DFT results

With r2SCAN, we obtain for Ca3Rh2Zn3 in Cmcm a width of the photon-energy range with hyperbolic dispersion of 0.00 eV and an interband ε_2 averaged over 800–2500 nm of 37.

Calculations on Sr2AuIn7 in P4mm with r2SCAN yield a width of the photon-energy range with hyperbolic dispersion of 0.00 eV and an interband ε_2 averaged over 800–2500 nm of 30.

Calculations on Zr4RhSi in P4/mcc with r2SCAN yield a width of the photon-energy range with hyperbolic dispersion of 0.00 eV and an interband ε_2 averaged over 800–2500 nm of 48.

With r2SCAN, we obtain for ScMgNi in Cmcm a width of the photon-energy range with hyperbolic dispersion of 0.00 eV and an interband ε_2 averaged over 800–2500 nm of 36.

Calculations on BaPtCuGa5 in Imm2 with r2SCAN yield a width of the photon-energy range with hyperbolic dispersion of 0.00 eV and an interband ε_2 averaged over 800–2500 nm of 44.

With r2SCAN, we obtain for TiNb4Rh5 in P4/mmm a width of the photon-energy range with hyperbolic dispersion of 0.00 eV and an interband ε_2 averaged over 800–2500 nm of 36.

With r2SCAN, we obtain for HoCuGe in P6_3/mmc a width of the photon-energy range with hyperbolic dispersion of 0.18 eV and an interband ε_2 averaged over 800–2500 nm of 27.

Calculations on YAgIn3 in I4mm with r2SCAN yield a width of the photon-energy range with hyperbolic dispersion of 0.00 eV and an interband ε_2 averaged over 800–2500 nm of 39.

With r2SCAN, we obtain for TaRu3 in P-6m2 a width of the photon-energy range with hyperbolic dispersion of 0.00 eV and an interband ε_2 averaged over 800–2500 nm of 66.

With r2SCAN, we obtain for YMg2Zn2 in I4/mmm a width of the photon-energy range with hyperbolic dispersion of 0.00 eV and an interband ε_2 averaged over 800–2500 nm of 22.

Calculations on Sr3Pd2Sn7 in Cmmm with r2SCAN yield a width of the photon-energy range with hyperbolic dispersion of 0.00 eV and an interband ε_2 averaged over 800–2500 nm of 35.

With r2SCAN, we obtain for Cu3GaGe in Pmmn a width of the photon-energy range with hyperbolic dispersion of 0.00 eV and an interband ε_2 averaged over 800–2500 nm of 46.

With r2SCAN, we obtain for Ag2ZnAl in P2/m a width of the photon-energy range with hyperbolic dispersion of 0.00 eV and an interband ε_2 averaged over 800–2500 nm of 32.

With r2SCAN, we obtain for Sc2Pt2Au in P4/mbm a width of the photon-energy range with hyperbolic dispersion of 0.00 eV and an interband ε_2 averaged over 800–2500 nm of 38.

With r2SCAN, we obtain for AgTaS2 in P6_3/mmc a width of the photon-energy range with hyperbolic dispersion of 0.09 eV and an interband ε_2 averaged over 800–2500 nm of 8.0.

Calculations on Ca2Ag4Al3 in Cmce with r2SCAN yield a width of the photon-energy range with hyperbolic dispersion of 0.00 eV and an interband ε_2 averaged over 800–2500 nm of 53.